Simulation summary

HISS gives Ba3In2As3P (C2) (at 2 GPa) a computed smallest direct gap of 1.800 eV. DFT-HSE06 predicts that α-silver aluminate (-0.75% biaxial strain in the (10-10) plane) has a computed smallest direct gap of 4.144 eV. r2SCANh gives Al4P2AsSb (I-4) a computed smallest direct gap of 1.969 eV. SCAN+rVV10 predicts that RbKMgH4 (I4mm) (at 20 GPa) has a computed smallest direct gap of 4.234 eV.